DFT results

Crystal & Space group & Functional & Result \\
\hline
rhombohedral ordered Ga1.5Al0.5O3 & R3 & r²SCAN & mean LO-phonon energy ELO 84 meV \\
orthorhombic gold(I) sulfate & C222 & GGA-PBE & mean LO-phonon energy ELO 70 meV \\
orthorhombic silicon mononitride & Cmc2_1 & r²SCAN & mean LO-phonon energy ELO 106 meV \\
AuReO4 & Cmcm & r²SCAN & mean LO-phonon energy ELO 54 meV; ε∞ (polaron model input) 3.99; static relative permittivity εs entering the polaron model 4.9 \\
PbGeBrF3 & P3m1 & r²SCAN & mean LO-phonon energy ELO 26 meV \\
orthorhombic BeGeN2 & Pmc2_1 & r²SCAN & mean LO-phonon energy ELO 106 meV \\
rhombohedral BiGaO3 & R3c & r²SCAN & mean LO-phonon energy ELO 61 meV; ε∞ (polaron model input) 5.52; static relative permittivity εs entering the polaron model 37.9 \\
trigonal lithium zirconium nitride & P-3m1 & r²SCAN & mean LO-phonon energy ELO 73 meV; ε∞ (polaron model input) 6.81; static relative permittivity εs entering the polaron model 36.1 \\
tetragonal lead molybdate & I4_1/amd & r²SCAN & mean LO-phonon energy ELO 33 meV \\
Ra2BiTaO6 & I4/m & r²SCAN & mean LO-phonon energy ELO 67 meV; ε∞ (polaron model input) 5.15; static relative permittivity εs entering the polaron model 143.6 \\
orthorhombic LiCu4Br5 & Imm2 & r²SCAN & mean LO-phonon energy ELO 23 meV \\
rhombohedral LiGeBr3 & R3c & r²SCAN+rVV10 & mean LO-phonon energy ELO 28 meV; static relative permittivity εs entering the polaron model 10.1 \\